{"formula": "C2NbO2Sc3", "sg": "P4/mmm", "xc": "r2SCAN", "volume per atom [Å³/atom]": 11.4}
{"formula": "SrFeSi2O6", "sg": "Pbca", "xc": "r²SCAN+U", "volume per atom [Å³/atom]": 11.8}
{"formula": "B2O2S", "sg": "P21/m", "xc": "r²SCAN+rVV10", "volume per atom [Å³/atom]": 14.3}
{"formula": "GeO7Ta2", "sg": "Cm", "xc": "r²SCAN+rVV10", "volume per atom [Å³/atom]": 12.9}